formula  symmetry  system  functional  remark  result
V4CrO6  P1, #1  -  r2SCAN+U  -  lead of parallel spins over the best other order -205 meV per magnetic atom
Nb2TaO3  P4/mmm, #123  -  r2SCAN meta-GGA  -  magnetic moment 0.00 μB/atom
VIn2CoO6  Pc, #7  -  r2SCAN+U  -  magnetic moment 0.40 μB/atom
FeK2H7  Imm2, #44  -  r2SCAN meta-GGA  -  volume 13.3 Å³/atom
Tb2Cu5Zn2  Cmc21  no spin  DFT (PBE)  -  formation energy -0.24 eV/atom
Y2ScH3Te3  P-62m  gap: G0W0, wavelength: 480, thickness: 500  r2SCAN+rVV10 with independent particles and G0W0's gap, where absorption reaches 1 per μm  by direct transitions alone, 0.04 eV above the indirect gap  photon energy at which absorption reaches 1 per μm 2.20 eV
ScNaBr4  P2/c, #13  -  r2SCAN meta-GGA  -  formation energy -1.89 eV/atom
ScRhSe  F-43m  -  r2SCAN+rVV10  -  formation energy -1.17 eV/atom